Computed values

Compound	Symmetry	Functional	Remark	CBM effective mass [m_e]
AlIn2GaTeSeS2	Pm, monoclinic	AM05	-	0.34
MgHgS2	Pna2_1, orthorhombic	r2SCAN+SOC	-	0.22
BaBiSbB2O7	R3, rhombohedral	r2SCAN+D3(BJ)	-	0.62
NaAlSe2	I-42d, tetragonal	PBEsol+D3	-	0.22
B2TeSeS2	P-1	DFT-r2SCAN	doubtful	1.68
Rb2KTa2NbO9	P3m1, trigonal	DFT-r2SCAN	-	0.66
KIrSe2	R-3m	r2SCAN+SOC	-	0.36
CaZnSe2	Cmmm, orthorhombic	MGGAC	-	0.27